Simulation summary

When the recoil ejection of Si(CH3)3 from the surface of amorphous SiO<sub>2</sub> carrying 2.1 Me3SiO and 2.1 OH per square nanometre (T = 0 K, supercell area 1.45 nm², one trajectory following a 11.59 eV outward normal recoil of the whole Si(CH<sub>3</sub>)<sub>3</sub> species, with its Si atom 2.09 Å deeper than the topmost atom and 1 Si–O bond to the surface) is calculated with r2SCAN molecular dynamics (remark: a learned potential made the glass), the restoring force on Si(CH<sub>3</sub>)<sub>3</sub> at 104.8 fs is 0.92 eV/Å and the restoring force on Si(CH<sub>3</sub>)<sub>3</sub> at 133.3 fs is 0.21 eV/Å.